| crystal | symmetry | system | theory | remark | formation energy E_f [eV] |
|---|---|---|---|---|---|
| InGa6P7 | P1 | neutral indium self-interstitial, 28-atom cell, from the pure elements | DFT (LDA) | doubtful: it includes the strain energy of another functional's geometry | 3.68 |
| Pb2CdSn3S6 | P-1 | neutral tin-site vacancy (5-fold site), 36-atom cell, from the pure elements | optB88-vdW | doubtful: it includes the strain energy of another functional's geometry | 1.70 |
| Ge3P4 | P-43m | neutral germanium antisite on the phosphorus site, 28-atom cell, Ge-rich | rSCAN | doubtful: it includes the strain energy of another functional's geometry | 0.90 |
| Ca5Mg | P4/mmm | neutral magnesium-site vacancy, 24-atom cell, Ca-rich | DFT-r2SCAN | - | 0.70 |
| RbKAuSb | Ama2 | neutral interstitial hydrogen, 32-atom cell, from the pure elements | DFT (LDA) | doubtful: it includes the strain energy of another functional's geometry | 0.89 |
| In2Ga3P4As | Imm2 | neutral phosphorus self-interstitial, 30-atom cell, from the pure elements | PET-OMat-S (machine-learned potential) | - | 2.46 |
| MnAu5Cu | P4/mmm | neutral interstitial carbon, 28-atom cell, from the pure elements | DFT-HSE06 | doubtful: it includes the strain energy of another functional's geometry | 4.36 |
| ScPd6Sb | P4/mmm | neutral interstitial oxygen, 32-atom cell, from the pure elements | SevenNet-l3i5 (machine-learned potential) | - | -0.27 |
| Pt6ZnSb | P4/mmm | neutral Pt vacancy (next to 8 Pt and 4 Zn), 32-atom cell, from the pure elements | PET-OMAD-S (machine-learned potential) | - | 1.66 |
| WTi2C2Si | P3m1 | neutral H interstitial, 48-atom cell, from the pure elements | PET-OMAD-S (machine-learned potential) | - | 0.23 |
| B6P2AsSb3 | P3m1 | neutral antimony-site vacancy (site 1 of 3), 48-atom cell, from the pure elements | optB86b-vdW | doubtful: it includes the strain energy of another functional's geometry | 4.55 |
| Ta5NbW3Ru3 | Pm | neutral tungsten-site vacancy (site 3 of 3), 24-atom cell, from the pure elements | r2SCAN+D3(BJ) | - | 2.78 |